When Ta2CSe (space group P3m1, #156) is calculated with r2SCAN meta-GGA, the volume is 16.2 Å³/atom.